Calculated properties

r²SCAN+rVV10 gives Y2ONF (P-3m1) a net spin moment of 0.00 μB/atom.